Calculated properties

| compound | symmetry | case | method | remark | result |
|---|---|---|---|---|---|
| O vacancy with 2 H atoms added near the interface between HfO₂ and Ge(001) | - | 0.4 Å from the upper (001) face of Ge, interface 1, into amorphous HfO₂ | HSE | one site in one model; includes a wider rearrangement of the stack; its rebonding leaves an atom further out short of a bond; not checked against measurements | binding energy (positive if bound) relative to 2 free H atoms (charge -1 before and after) 4.54 eV; binding energy (positive if bound) relative to 2 free H atoms (charge -2 before and after) 4.52 eV |
| Hf(NEtMe)4 adsorbed on hydroxylated bixbyite In2O3(111), with 3.4 bridging OH per nm² | - | coverage 0.56 per nm², intact | r2SCAN+rVV10 | at best metastable, as a reacted form is lower in r2SCAN+rVV10; a bond of the surface opens | net Bader charge on the adsorbate 0.10 e; vacuum level shift on adsorption 0.05 eV |
| theta-aluminum(III) oxide | - | hydrogen interstitial defect next to a hydrogen interstitial defect, charge +1, spin 1/2, about C1 symmetry, nucleus: O with 4 Al at 1.82 to 2.00 Å, 2.25 Å from the atom with the most spin | r2SCAN on HSE06 geometries | this charge is never the stable one; in a test radical the isotropic part was over 25% off the all-electron value | isotropic ¹⁷O hyperfine coupling a -24.4 MHz; axial ¹⁷O hyperfine coupling b (A∥ = a + 2b) -5.35 MHz |
| HfSiO4 | I41/amd | Si on Hf's site next to a vacancy of Hf, in its lowest form at each charge | HSE | the supercell may bias an open shell's anisotropy; not checked against measurements | change in formation energy at a hydrostatic volume change of -1.5% (charge 0) 94 meV; change in formation energy at a hydrostatic volume change of +1.5% (charge 0) -167 meV; change in formation energy at -2% biaxial strain in the (001) plane (charge 0) -294 meV; change in formation energy at +2% biaxial strain in the (001) plane (charge 0) -176 meV; change in formation energy at -1% strain under uniaxial stress along [100] in the most favourable orientation (charge 0) -87 meV; change in formation energy at +1% strain under uniaxial stress along [100] in the most favourable orientation (charge 0) -64 meV |
| initially unpassivated RuAl(110) with chlorine adsorbed to an areal density of 12.0 atoms/nm² | - | 1.00 nm² surface cell | r2SCAN+rVV10 | a rebuilt layer, which a real surface needn't reach; from a provisional projection; r2SCAN+rVV10's magnetism here may be an artefact | mean Cl-Ru ICOHP (added Cl bonded to 1 Al and 1 Ru) -1.68 eV; mean Cl-Ru bond order ICOBI (added Cl bonded to 1 Al and 1 Ru) 0.26; mean Cl-Al ICOHP (added Cl bonded to 1 Al and 1 Ru) -5.60 eV; mean Cl-Al bond order ICOBI (added Cl bonded to 1 Al and 1 Ru) 0.64 |
| 4H-carborundum | - | carbon vacancy defect next to a hydrogen interstitial defect, k configuration on the C sublattice, M(q = +1) = 0 μ_B, M(q = 0) = 1 μ_B | DD-r2SCAN | such barriers missed their lab check, and real ones can be far lower | classical capture barrier from the configuration-coordinate curves (electron capture at charge +1) 0.70 eV; Marcus capture barrier (electron capture at charge +1) 0.54 eV; classical capture barrier from the configuration-coordinate curves (hole capture at charge 0) 1.65 eV; Marcus capture barrier (hole capture at charge 0) 1.44 eV |
| COOH on Cp-precovered Rh(211) (1.7 Cp/nm²) | - | surface cell area 1.78 nm² | r2SCAN+rVV10//rev-vdW-DF2 | the same calculation in rev-vdW-DF2 missed its lab check on clean surfaces; the search may have missed a lower arrangement of the layer; the slab's lower magnetic state isn't used; the clean surface's cell may differ in width | change in adsorption energy from the clean surface (positive if weaker) -0.10 eV |
| formation of SiH₃N(CH₂)(CH₃) and NH₃ from SiH₃N(CH₃)₂ and NH₂ via gas-phase abstraction | - | - | CCSD(T)//ωB97X-D3(BJ) | the same calculation in ωB97M-V missed its lab check on activation energies | activation enthalpy at 298 K (from separated reactants, doublet path) 20.4 kJ/mol |
| amorphous Ga₂O₃ | - | O atom (bonded to 4 Ga; 2.93 Å from the defect) at interstitial H (charge +1; as a hydroxyl; nearest metals Ga at 2.5 Å, Ga at 2.5 Å, Ga at 2.6 Å, Ga at 2.8 Å and Ga at 2.8 Å) | r²SCAN | not checked against measurements; a learned potential made the glass; without the cell's charged background, about 0.2 eV higher per unit of positive charge; with the core hole its sign may differ | initial-state O 1s binding-energy shift (relative to its element's mean in the defect-free film) -0.23 eV; initial-state O 1s binding-energy shift (relative to the same atom without the defect) -0.03 eV |
| amorphous oxide with a metal composition of In:Ga:Zn = 3:2:1 | - | O atom (bonded to 1 In, 2 Ga and 1 Zn; to 2 Ga and 1 Zn without the defect; 3.82 Å from the defect) at an O vacancy (charge +2; the missing O was bonded to 1 In, 2 Ga and 1 Zn; nearest metals Zn at 2.4 Å, Ga at 2.5 Å, In at 2.8 Å, Ga at 2.9 Å and Ga at 3.5 Å) | r²SCAN | such values missed their lab check; a learned potential made the glass | quadrupole coupling C_Q of ¹⁷O 3.10 MHz; field-gradient asymmetry η 0.59 |
| (2×1) Si₀.₅Ge₀.₅(100) with one hydrogen atom chemisorbed on each atom of the surface dimers | - | etch step (*Ge)2(*SiH)Ge• + ClF3(g) → (*Ge)2(*SiH)GeF + ClF2(g) (the dangling bond taking F from ClF3), 1.22 nm² surface cell | HSE06-D3(BJ)//r2SCAN+rVV10 with a ωB97M-V cluster correction | not checked against measurements; a structure isn't fully relaxed; one random arrangement of the alloy; other bonds change too | reaction energy (from the separated reactants to the separated products) -2.77 eV; desorption energy of the gaseous product 2.80 eV |
| baddeleyite-type hafnium(IV) oxide | - | fluorine incorporated on the oxygen sublattice next to zirconium incorporated on the hafnium sublattice, charge +1, on the O site with 3 Hf at 2.04 to 2.14 Å, atom: F with 2 Hf at 2.15 to 2.18 Å, 1 Zr at 2.30 Å and 6 O at 2.50 to 2.78 Å, part of the defect | r²SCAN | - | Bader charge of F (ground state) -0.79 e |
| a 6-atom Zn cluster on α-cristobalite SiO2(101) with 2.4 OSiMe3 and 2.4 OH per nm² | - | lowest form found, unreacted with the surface | GGA-PBEsol | the same calculation in r2SCAN+rVV10 missed its lab check; may include a change of the surface itself; an atom lies within the surface | energy per atom relative to the bulk metal 1.16 eV; binding energy per atom against free atoms (positive if bound) 0.43 eV; energy to split into adsorbed clusters of 4 and 2 atoms 0.61 eV; energy to split into adsorbed clusters of 3 and 3 atoms 1.04 eV |
| CuCl(110) | - | ligand transfer Cl* + Zn(CH3)2 → CH3* + ZnCl(CH3), which hands CH3 to a top Cu atom (originally bonded to 3 Cl), 1.60 nm² cell | r2SCAN+rVV10 | this method missed its lab check on barriers; a lower path may exist; the whole slab distorted, so it may not be the real surface | activation barrier (from the adsorbed state) 0.85 eV; transition-state energy (relative to the separated reactants) -0.04 eV; reverse barrier (from the adsorbed products) 0.48 eV |
| amorphous Ga-Zn mixed oxide with a molar Ga-to-Zn ratio of 2:1 | - | Ga atom (bonded to 4 O; 4.00 Å from the defect) at interstitial H (charge +1; as a hydroxyl; nearest metals Ga at 2.3 Å, Zn at 2.5 Å, Zn at 2.5 Å, Ga at 2.9 Å and Ga at 3.1 Å) | HSE06 on r2SCAN geometries | such values missed their lab check; a learned potential made the glass | quadrupole coupling C_Q of ⁷¹Ga -10.9 MHz |
| wurtzite AlN with B on 8.33% of the cation sites and Gd on 8.33% of the cation sites | - | stress-free, one quasi-random Al40B4Gd4N48 cell, uniform polarization reversal through the layered hexagonal structure | r2SCAN+rVV10 | 4f levels left out | volume per cation site (at the transition state) 20.40 Å³; c/a ratio (at the transition state) 1.307; calculated band gap (at the transition state) 3.0 eV |
| reaction Ru(C2H5)Cp(CO)2* + O* → Ru(cyclo[CCHCHCHCH])(C2H5)(CO)2* + OH* on Ru(10-15) precovered with 5.9 O per nm² | - | surface cell area 1.69 nm² | RPBE//rev-vdW-DF2 | the barrier may be far too high, as the path may not begin at the reactant's lowest pose; the layer rearranges into a higher form than its reference, and a lower one may exist; the search may have missed a lower arrangement of the layer; the clean surface's cell may differ in width | energy of the transition state less that on the clean surface, both relative to the gas 1.97 eV |
| nickel monosilicide (NiSi) | Pnma | vacancy-assisted iridium migration, substitutional on the Ni site, paired with a Ni vacancy, b < a < c setting, chemical potentials limited by the elemental phases or spontaneous vacancy formation, competing compounds neglected | PBEsol on r2SCAN geometries | the same calculation in r2SCAN missed its lab check; diffusion in real samples may be far faster | activation energy of diffusion with equilibrium vacancies (Ni-rich) 4.80 eV; activation energy of diffusion with equilibrium vacancies (Si-rich) 3.62 eV |
| the aqueous cleavage of the Si-N bond of Si(NHSiH3)2(NH2)-NHSiH3 (a cluster model of silicon nitride) by water (helped by NH3) | - | 3 further explicit waters, etchant at 1 mol/L, associative path | PBE0-D3(BJ)/SMD//B3LYP-D4 | this method missed its lab check; the change with temperature is unreliable; ωB97M-V's Si-N barriers are far below those from measured etch rates | log10 of the Eyring rate per bond in s⁻¹ (80 °C, 1 mol/L of etchant) 2.0 |
| phosphosilicate glass (PSG) with P:Si = 1:8 (Si₃₂P₄O₇₄ model) | - | one NO molecule, at one cell's bottleneck, in a ring of 6 Si, 2 P and 8 O atoms, centred 1.5 Å from the nearest atom of the undisturbed glass, closest contact N to O 2.16 Å | PBE0-D3(BJ) on r2SCAN+rVV10 geometries | not checked against measurements; the glass is a bond-switching model; the search can miss sites where the gas takes an electron or reacts | barrier to permeation (highest point of the easiest path through the glass, relative to the free gas) 1.01 eV; barrier to diffusion (highest point of the easiest path through the glass, relative to the lowest site) 1.24 eV |
| elemental tantalum (Ta) | Im-3m | He–vacancy complex, p(He) = 1 bar, vacancies in thermal equilibrium, compound formation neglected | r2SCAN+rVV10 on rescaled r2SCAN geometries | not checked against measurements | log10 of the solubility in He atoms per host atom (100 °C) -74.0; log10 of the solubility in He atoms per host atom (400 °C) -43.4; log10 of the solubility in He atoms per host atom (800 °C) -29.2 |
| the gas-phase dissociative ionization e⁻ + CoH(chd) → CoH + chd⁺ + 2 e⁻ | - | chd: 1,3-cyclohexadiene | CCSD(T)//ωB97X-D3(BJ) | not checked against measurements; spin-contaminated | thermochemical threshold energy at 0 K 10.23 eV |
| aluminium arsenide (AlAs) | F-43m | uniaxial tension along [111] superimposed on a constant hydrostatic pressure of 4 GPa, other stress components relaxed, stress and strain relative to the hydrostatic state | RPBE | - | true tensile stress (at 1% tensile strain) 1.31 GPa; true tensile stress (at 2.5% tensile strain) 3.25 GPa; true tensile stress (at 5% tensile strain) 6.40 GPa; true tensile stress (at 7.5% tensile strain) 9.32 GPa; true tensile stress (at 10% tensile strain) 11.9 GPa; true tensile stress (at 12.5% tensile strain) 14.1 GPa |
| Re-for-Nb substitution in amorphous Ni₆₀Nb₄₀ | - | mean value over the sites sampled | r²SCAN | a learned potential made the glass | Bader charge of Re -0.58 e; Bader volume of Re 18.9 Å³; magnetic moment of Re 0 μB; distance from Re to its nearest atom 2.61 Å |